crystal	symmetry	theory	result
barium zinc germanide (Ba2Zn5Ge)	No. 63	r²SCAN	Ge 4p electron count per atom (filled states) 4.1; germanium 4p band centre (filled states only, Fermi level at zero) -1.65 eV
C2H12F6N2Si	No. 15	r²SCAN+rVV10	N 2p electron count per atom (filled states) 4.1; DOS-weighted average of E − E_VBM over occupied N 2p states -5.25 eV; H 1s electron count per atom (filled states) 0.6; DOS-weighted average of E − E_VBM over occupied H 1s states -4.44 eV; Si 3p electron count per atom (filled states) 0.6; DOS-weighted average of E − E_VBM over occupied Si 3p states -3.86 eV
Hf5In3P	P63/mcm	r²SCAN	P 3p electron count per atom (filled states) 3.6; phosphorus 3p band centre (filled states only, Fermi level at zero) -4.37 eV
intermetallic Mn3Co5	No. 65	r²SCAN	Mn 3d electron count per atom (filled states) 5.8; manganese 3d band centre (filled states only, Fermi level at zero) -1.96 eV; Co 3d electron count per atom (filled states) 7.8; cobalt 3d band centre (filled states only, Fermi level at zero) -2.27 eV
calcium lanthanum gold selenide (CaLaAuSe3)	No. 63	r²SCAN+rVV10	La 5d electron count per atom (filled states) 1.9; La 4f electron count per atom (filled states) 0.2; DOS-weighted average of E − E_VBM over occupied La 4f states -1.37 eV; Au 5d electron count per atom (filled states) 9.6; DOS-weighted average of E − E_VBM over occupied Au 5d states -3.87 eV; Se 4p electron count per atom (filled states) 4.9
Pt5ZnBi	P4/mmm	r²SCAN	Pt 5d electron count per atom (filled states) 9.1; platinum 5d band centre (filled states only, Fermi level at zero) -3.14 eV; Zn 3d electron count per atom (filled states) 10; zinc 3d band centre (filled states only, Fermi level at zero) -7.15 eV; Bi 6s electron count per atom (filled states) 1.7; bismuth 6s band centre (filled states only, Fermi level at zero) -11.57 eV
intermetallic ScPdAuSn	No. 216	r²SCAN	Sn 5s electron count per atom (filled states) 1.4; tin 5s band centre (filled states only, Fermi level at zero) -8.19 eV; Sn 5p electron count per atom (filled states) 3.1; tin 5p band centre (filled states only, Fermi level at zero) -3.69 eV
bismuth molybdenum fluoride (BiMo2F11)	No. 72	r²SCAN+U	F 2p electron count per atom (filled states) 5.6; DOS-weighted average of E − E_VBM over occupied F 2p states -4.02 eV
chromium titanium fluoride (CrTi2F9)	No. 5	r²SCAN+U	Cr 3d electron count per atom (filled states) 3.8; DOS-weighted average of E − E_VBM over occupied Cr 3d states -4.34 eV; Ti 3d electron count per atom (filled states) 1.9; DOS-weighted average of E − E_VBM over occupied Ti 3d states -3.70 eV; F 2p electron count per atom (filled states) 5.6; DOS-weighted average of E − E_VBM over occupied F 2p states -5.92 eV
YIrZn11	C2/m	r²SCAN	Y 4d electron count per atom (filled states) 2.9; yttrium 4d band centre (filled states only, Fermi level at zero) -2.30 eV; Ir 5d electron count per atom (filled states) 8.6; iridium 5d band centre (filled states only, Fermi level at zero) -2.86 eV; Zn 3d electron count per atom (filled states) 10; zinc 3d band centre (filled states only, Fermi level at zero) -7.69 eV
Mn2Ac2O3Se2	No. 139	r²SCAN	Mn 3d electron count per atom (filled states) 5.3; DOS-weighted average of E − E_VBM over occupied Mn 3d states -3.06 eV; Ac 6d electron count per atom (filled states) 1.2; DOS-weighted average of E − E_VBM over occupied Ac 6d states -3.51 eV; Ac 5f electron count per atom (filled states) 0.4; DOS-weighted average of E − E_VBM over occupied Ac 5f states -2.90 eV
ScW3B4	Pmm2	r²SCAN	Sc 3d electron count per atom (filled states) 2.0; scandium 3d band centre (filled states only, Fermi level at zero) -2.95 eV; W 5d electron count per atom (filled states) 4.9; tungsten 5d band centre (filled states only, Fermi level at zero) -3.96 eV; B 2p electron count per atom (filled states) 2.6; boron 2p band centre (filled states only, Fermi level at zero) -5.37 eV